HSE06 hybrid DFT gives DB_As + H (As back-bonded to 2 Ga and 1 In) near the Al2O3/In0.5Ga0.5As(110) interface (0.6 Å into the In0.5Ga0.5As from interface 1, its upper (110) face against Al2O3) (remark: one site in one model; shallow levels aren't counted; a lower structure may be missing) a stable charge across the gap of In0.5Ga0.5As of 0.00 e.
PBE0-D3(BJ)//ωB97X-D3(BJ) predicts that the product complex of the gas-phase reaction MoOF4 + Si(OH)3(Si(OH)3) → MoO(Si(OH)3)F3 + SiF(OH)3 (singlet; second reactant: a molecular model of an oxygen vacancy, which is an Si-Si bond; surface modeled: silica) (remark: not checked against measurements) has an enthalpy at 298 K relative to the separated reactants of -139.8 kJ/mol.
r2SCAN + Kubo-Greenwood on PBEsol geometries predicts that amorphous NbSi2 (a-NbSi2) (melt-quenched, static structure) (remark: this method missed its lab check on glasses; such Si-rich glasses come out far too low; a learned potential made the glass) has a residual resistivity of 210 μΩ cm.
HSE06-D3(BJ)//r2SCAN+rVV10 predicts that the etch step *AlF3 + *O + HF(g) + H2O(g) → *AlF3-F + *O-H + H2O(g) (HF splitting its H-F bond over AlF3 and O, with H2O as the proton's relay) on fluorinated α-Al2O3(0001), with 15.3 bridging F per nm² (supercell cross-section 1.37 nm²) (remark: not checked against measurements; a surface atom is also pulled from its site) has a reaction energy (from the separated reactants to the separated products) of 0.44 eV, a reaction energy (from the separated reactants to the adsorbed products, before desorption) of -0.41 eV and a desorption energy of the gaseous product of 0.85 eV.
transition-state theory on PBE0-D3(BJ) predicts that the gas-phase reaction NiCp2 + H2O → NiCp(OH) + CpH (remark: not checked against measurements; the saddle lies below the separated products; the barrier from the reactants' complex may be much higher) has a log10 of the rate per molecule in s⁻¹ under 100 Pa of the co-reactant (200 °C) of -7.1, a log10 of the rate per molecule in s⁻¹ under 100 Pa of the co-reactant (300 °C) of -5.3 and a log10 of the rate per molecule in s⁻¹ under 100 Pa of the co-reactant (400 °C) of -4.0.
RPBE-D3//r2SCAN+rVV10 gives thiophene adsorbed on bare monoclinic HfO2(-111) (not dissociated, surface concentration 0.76E14 cm-2) (remark: not checked against measurements) an adsorption energy (negative if bound) of -0.83 eV.
r2SCAN meta-GGA gives an O atom (bonded to 2 In and 2 Zn; 2.88 Å from the defect) at an O vacancy (charge 0; the missing O was bonded to 1 In and 3 Zn; nearest metals Zn at 1.6 Å, Zn at 1.8 Å, In at 1.9 Å, Zn at 3.1 Å and Zn at 3.2 Å) in amorphous indium-zinc oxide (1:3 In:Zn) (remark: not checked against measurements; a learned potential made the glass; it may ionize in a larger cell; with the core hole its sign may differ) an initial-state O 1s binding-energy shift (relative to its element's mean in the defect-free film) of -0.09 eV and an initial-state O 1s binding-energy shift (relative to the same atom without the defect) of -0.03 eV.
r2SCAN+rVV10 gives HNMe2 adsorbed on amorphous InGaZnO4 with 6.9 OH per nm² (not dissociated, surface concentration 0.86E14 cm-2) (remark: one small patch, and a learned potential made the glass; the surface is metastable, as it has a lower form) a net Bader charge on the adsorbate of 0.10 e and a vacuum level shift on adsorption of -0.57 eV.
r2SCAN + T-matrix and Boltzmann transport predicts that a vacancy on O's site in monoclinic ZrO2 (space group P21/c) (fourfold O site, charge +2, no free-carrier scattering, averaged over directions) (remark: this method missed its lab check on dopants that give free carriers; the defect's scattering is probably a little low; the host's anharmonic force constants fit less well than usual; a lower structure may have been missed; this charge state may not be the stable one) has a lattice thermal conductivity at 300 K (1e17 defects/cm³) of 10.8 W/(m K), a lattice thermal conductivity at 300 K (1e18 defects/cm³) of 10.7 W/(m K), a lattice thermal conductivity at 300 K (1e19 defects/cm³) of 10.5 W/(m K), a lattice thermal conductivity at 300 K (1e20 defects/cm³) of 8.99 W/(m K) and a lattice thermal conductivity at 300 K (1e21 defects/cm³) of 5.17 W/(m K).
HSE06 on r2SCAN geometries gives an O atom (bonded to 2 In and 1 Zn; to 2 In and 2 Zn without the defect; 3.50 Å from the defect) at an O vacancy (charge 0; the missing O was bonded to 2 In and 2 Zn; nearest metals Zn at 1.6 Å, In at 1.9 Å, In at 2.2 Å, Zn at 2.4 Å and In at 3.5 Å) in amorphous In-Ga-Zn oxide (In:Ga:Zn = 2:1:1) (remark: such values missed their lab check; a learned potential made the glass) a quadrupole coupling C_Q of ¹⁷O of -5.65 MHz.
r2SCAN+rVV10 gives a surface Si atom (bonded to 3 Co and 3 Si, and to N of the adsorbate; 0.1 Å below the adsorbate-free surface's top heavy atom) beside intact adsorbed NH3 on clean CoSi2(111) surface with Si–Co–Si trilayer termination (adsorbed at a surface density of 0.91 × 10¹⁴ per cm²) a bond length Si-Co of 2.27 Å, a shortest bond length Si-Si of 2.55 Å, a longest bond length Si-Si of 2.56 Å and a bond length Si-N (to the adsorbate) of 1.95 Å.
RPBE gives WSi2 (space group I4/mmm) (C11b structure, in shear on (011) along [100], other stresses relaxed) (remark: the same calculation in r2SCAN missed its lab check; in r2SCAN an instability sets in before the peak) an ideal shear strength (first peak of the true stress) of 24.9 GPa.
RPBE gives AlN (space group P6_3mc) (wurtzite phase, at a fixed hydrostatic pressure of −2 GPa) a lattice constant a of 3.157 Å and a lattice constant c of 5.065 Å.
HSE06-D3(BJ)//r2SCAN+rVV10 gives HfCl4 adsorbed on a full inhibitor layer of trimethoxy(phenyl)silane (bound by SiPh(OMe)3 + H* → SiC8H11O2* + CH4O; 2.1 per nm²), less one molecule per cell, on amorphous SiO2 with 4.1×10¹⁴ OH/cm² (simulation cell cross-section 1.45 nm²) (remark: not checked against measurements; one patch of a glass that a learned potential made; the reference layer relaxed to a lower form; the slab has a lower form) a molecular adsorption energy (negative if bound) of -1.50 eV.
r2SCAN meta-GGA predicts that Ta at the coincidence interface of Ru(0001) with N-terminated TiN(111) (most stable site, one solute atom per 1.01 nm², matched at 16:13 surface cells, rotated by 13.9°, TiN strained by 0.3% and 0.3%) (remark: an idealized interface, with no sites tried inside the TiN) has a shortest Ta-N distance from the solute of 2.12 Å, a shortest Ta-Ru distance from the solute of 2.68 Å, a Bader charge of the Ta solute of 1.79 e and a Voronoi volume of the Ta solute of 12.5 Å³.
a collision-limit estimate on PBE0-D3(BJ) gives the gas-phase reaction Ru(PhEt)(C4H6) → Ru(C4H6) + PhEt (C4H6: butadiene, PhEt: ethylbenzene) (remark: not checked against measurements) a log10 of an upper bound on the high-pressure rate constant in s⁻¹ (200 °C) of -13.1, a log10 of an upper bound on the high-pressure rate constant in s⁻¹ (300 °C) of -7.3 and a log10 of an upper bound on the high-pressure rate constant in s⁻¹ (400 °C) of -3.3.